Crystal; Space group; Case; Functional; Remark; Result
ZrCrAl6; P4/mmm; -; PET-OMat-S (machine-learned potential); without LO-TO splitting; highest phonon wavenumber at q = 0 (without LO–TO splitting) 360 1/cm
SnKCs2OF5; I4mm; -0.8% uniaxial strain along [110]; HSE06; -; V/N 20.1 Å³ per atom
Al5PtNiCo2Ru; Amm2; -; r2SCAN+rVV10; -; E_f -0.68 eV per atom
RbKNaAs; P63mc; -; PET-MAD-S 1.6 (machine-learned potential); -; "single-crystal elastic constant C44 10.31 GPa; ν (Hill average) 0.213; v_L (polycrystal) 3.258 km/s; isotropic aggregate V_S 1.966 km/s; Debye characteristic temperature from elastic data 199.3 K"
silver indium selenide (AgInSe2); R-3m; +2% uniaxial strain along [11-20]; LDA; -; "near-Fermi-level density of states (DOS, window half-width ≈ 0.2 eV) 0.335 states/eV per atom; ⟨v_F⟩ 4.166 10⁵ m/s"
intermetallic Cd5Cu; Cmmm; -; PBEsol; -; V/N 19.0 Å³ per atom
FeNb2S6; Cm; -; r2SCAN+rVV10; doubtful; hole effective mass (harmonic mean over directions) 2.553 m_0
ordered Hf0.5Ti0.5O2; P-421m; +0.5% biaxial strain in the (001) plane; r2SCAN; -; hole effective mass (harmonic mean over directions) 2.327 m_0
C12H16NiO2S8; P-1; at 4 GPa; HSE06+D3(BJ); -; conduction-band effective mass 1.44 m_0
cadmium lead selenide (Cd3PbSe4); Pm-3m; -; LDA; -; V/N 23.5 Å³ per atom
Zn4PbS3Se2; I4mm; -; r2SCAN-L; doubtful: it includes the strain energy of another functional's geometry; E_f -0.55 eV per atom
ordered W0.5Mo0.5O3; P4/nmm; -; r2SCAN; doubtful: the gap is so narrow that the bands may be crossed or inverted; computed bandgap 0.13 eV
C10H16N2S2; P-1; at 1 GPa; HSE06+D3; -; computed bandgap 3.46 eV
PS2; P-3m1; -; rev-vdW-DF2; -; bulk elastic modulus 46 GPa
MgLi2GeS4; I-4; -; RPA@r2SCAN; -; E_f -1.31 eV per atom
cobalt zinc tin germanide (Co2Zn2SnGe); Amm2; -; PBEsol+DMFT; -; "largest persistent d-electron local moment in the paramagnet 0.155 μB; largest instantaneous d-shell magnetic moment 1.339 μB; QP mass enhancement 1.295"
intermetallic MoMnFeZn; F-43m; -3% biaxial strain in the (001) plane; PBEsol; -; "orbital part of the moment on the most strongly magnetic element 0.020 μB; E_strain 16.82 meV atom⁻¹; mean in-plane stress σ_∥ (positive = tensile) -6.872 GPa"
C5H5BO4; P21/c; -1.2% biaxial strain in the (001) plane; GW (G0W0@r2SCAN); -; computed bandgap 5.23 eV
barium tin telluride (BaSn2Te3); P-3m1; +2.4% uniaxial strain along [0001]; PBE0; -; computed minimum vertical band gap 1.392 eV
platinum nickel arsenide (Pt5NiAs); P4/mmm; -; optB88-vdW; -; computed bandgap 0.00 eV
CaMgPb2P4; I-42m; -; CAM-B3LYP; doubtful: it includes the strain energy of another functional's geometry; energy relative to the ordered I-4 structure 25.98 meV atom⁻¹
intermetallic MnIr4CuAl2; P4/mmm; -; PET-OMat-S (machine-learned potential); -; V/N 13.6 Å³ per atom
C36H30O6; P-1; -; PBEsol; -; computed minimum vertical band gap 1.300 eV
intermetallic Ru5Co2; C2/m; spins 120° spiral; r2SCAN; -; magnetization M 0.00 μB/atom